B1 scandium arsenide
functional: DFT-PBE
bulk modulus: 86 GPa

MgO (magnesia), at 4.5 GPa
functional: GW (G₀W₀@PBEsol)
calculated band gap: 7.51 eV
observed: MgO (Fm-3m) at ambient pressure: band gap 7.8 eV (direct)

TiW<sub>2</sub> [I4/mmm]
functional: EAM (force field)
bulk modulus: 221 GPa

NiCu<sub>2</sub> [Immm]
functional: PET-OMAD-S (machine-learned potential)
bulk modulus: 172 GPa